Simulation summary

With DFT-r2SCAN, we obtain for LuLaN$_2$ (R$\bar{3}$m) a V/N of 15.8 Å3/atom. Calculations on Cd2HgZnS4 (Amm2) with Stillinger-Weber (force field) yield a V/N of 23.6 Å3/atom. Calculations on Pb$_3$CdTe$_4$ (Pmmm) (-2% biaxial strain in the (001) plane) with DFT-HSE06 yield a V/N of 32.1 Å3/atom. Calculations on Ba4In2AlGaO10 (Imm2) with DFT-PBEsol yield a V/N of 15.3 Å3/atom. With DFT-PBEsol, we obtain for V3WRu2 (P4/mmm) a V/N of 13.5 Å3/atom. With DFT-r2SCAN, we obtain for O8SSeTe2 (Cm) (+1% (010) biaxial strain) a V/N of 15.7 Å3/atom. With DFT (LDA), we obtain for TiRh$_2$Cu (P4/mmm) a V/N of 12.9 Å3/atom. With DFT-PBEsol, we obtain for LaRh$_2$Si$_2$N (I4/mmm) a V/N of 15.6 Å3/atom.